Simulation summary

| formula | system | functional | remark | result |
|---|---|---|---|---|
| amorphous HfO2 between W(110) electrodes with 6.2 more O per nm² | W atom (bonded to 13 W at 2.51 to 3.17 Å; 2.3 Å into the electrode from the electrode's outer plane) in a stack | PBEsol ΔSCF on r2SCAN geometries | atoms' shifts narrowly missed their lab check; one small model of the interface; the stack has a lower, rebuilt form | core-level W 4f7/2 binding energy (from the Fermi level, calibrated to one measured line) 31.09 eV; core-level W 4f binding-energy shift (relative to the mean line inside the electrode) -0.03 eV; initial-state part of the W 4f shift (relative to the mean line inside the electrode) -0.10 eV; final-state (screening) part of the W 4f shift (relative to the mean line inside the electrode) 0.07 eV |
| pristine Ru(0001) | W atom (in C5O5W; bonded to 5 C, and to 3 Ru of the surface) of reacted W(CO)6 (split into C5O5W (on Ru) and CO (on Ru)), 0.99 nm⁻² coverage | RPBE ΔSCF on r2SCAN+rVV10 geometries | its lab check passed, but had no case like this; its calibration, in a metal, may not carry over; other products may be lower; less sure for a transition metal in a compound | core-level W 4f7/2 binding energy (from the Fermi level, calibrated to one measured line) 31.09 eV |
| amorphous InGaZnO$_{4}$ with 6.9 OH groups/nm² | W atom (in F5W; bonded to 5 F, and to 2 O of the surface) of the adsorbed product of the step O-H* + WF6 → O-WF5* + HF, 0.86 nm⁻² coverage | PBEsol ΔSCF on r2SCAN+rVV10 geometries | its lab check passed, but had no case like this; one small patch, and a learned potential made the glass; the surface is metastable, as it has a lower form; its calibration, in a metal, may not carry over; the product may have lower forms; less sure, as electrons probably drifted into a level that the hole pulls down; functionals disagree widely; less sure for a transition metal in a compound | core-level W 4f7/2 binding energy (from the vacuum level of the adsorbate-free surface, calibrated to one measured line) 41.29 eV |
| pristine W(110) | surface W atom (bonded to 10 W, and to Cl of the adsorbate; level with the adsorbate-free surface's top heavy atom; one of 3 alike) beside the adsorbed product of the step SiH2Cl2 → SiH2Cl* + Cl*, 0.88 nm⁻² coverage | r2SCAN ΔSCF on r2SCAN+rVV10 geometries | its lab check passed, but had no case like this; the product may have lower forms | core-level W 4f7/2 binding energy (from the Fermi level, calibrated to one measured line) 31.26 eV; core-level W 4f7/2 binding-energy shift (relative to the substrate's own line) -0.13 eV; initial-state part of the W 4f7/2 shift (relative to the substrate's own line) 0.06 eV; final-state (screening) part of the W 4f7/2 shift (relative to the substrate's own line) -0.19 eV |